* Al atom inserted into amorphous W39Si23N38, geometry-optimized from the largest cavities, site average: PBEsol on r2SCAN geometries (remark: the same calculation in r2SCAN missed its lab check; a learned potential made the glass; the glass settled further at some sites; single hops understate the barrier to diffusion) E_m of the easiest single hop 1.27 eV, solution energy at the saddle point of the lowest-barrier hop, relative to bulk Al 0.30 eV
* bare Cu(111) substrate, ordered monolayer of the phosphonic acid C10H6F17O3P (R-PO(OH)2 → RPO3H* + ½ H2, R = 1H,1H,2H,2H-perfluorodecyl), grafting density 2.6 molecules/nm², 1 per simulation cell: optB88-vdW on rev-vdW-DF2 geometries (remark: not checked against measurements) energy of reaction per attached molecule starting from the unfunctionalised substrate and the gas (negative if downhill) -1.97 eV
* the reaction Si2H6* + Cl* → SiH3SiH2* + HCl* on Si-terminated NbSi2(10-12): optB88-vdW//rev-vdW-DF2 (remark: the same calculation in rev-vdW-DF2 missed its lab check) activation barrier with respect to the separately adsorbed reactants 1.24 eV
* a-Si2N2O (NH2: 1.7 nm⁻², OH: 3.4 nm⁻², NH: 3.4 nm⁻²), reaction O-[C3H9Si]* + MoO2Cl2 → O-MoOCl2(O[C3H9Si])* at a full inhibitor layer of (dimethylamino)trimethylsilane (bound by SiMe3(NMe2) + H* → SiC3H9* + C2H7N; 2.5 per nm²), less one molecule per cell,, 1.18 nm² supercell: r2SCAN+rVV10 (remark: not checked against measurements; its edge-sharing tetrahedra may be unusually reactive; one patch of a glass that a learned potential made; the slab has a lower form) ΔE_r for forming the adsorbed products from the non-interacting reactants -0.37 eV